First-principles data

Formula	Symmetry	Functional	Result
tetragonal La6ZnGe	I4/mmm	DFT (r2SCAN)	average Bader volume of La 31.0 Å^3; average Bader volume of Zn 28.0 Å^3; average Bader volume of Ge 30.3 Å^3
triclinic C13H16N4O3	P-1	r2SCAN+rVV10	b-axis electron effective mass 2.2 m₀; electron effective mass m* along a direction tilted 4° from the reciprocal axis a* 25 m₀